{"formula": "adsorbed CHCHCC on Si–Ti-terminated C54-TiSi₂(131) (lattice constants ordered a < b < c)", "xc": "rev-vdW-DF2", "shortest bond from adsorbate C to surface Si [Å]": 1.90, "shortest bond from adsorbate C to surface Ti [Å]": 2.03, "longest C-C bond length within the adsorbate [Å]": 1.45, "longest C-H bond length within the adsorbate [Å]": 1.10}